{"formula": "La_Cu in a-Cu50Ta50", "case": "arithmetic mean over sites", "xc": "RPBE on r2SCAN geometries", "remark": "not checked against measurements; a learned potential made the glass; only 1 site gave a value; sites were chosen for an easy hop of the host's atom", "barrier to hop into a neighbouring Cu vacancy [eV]": 0.10}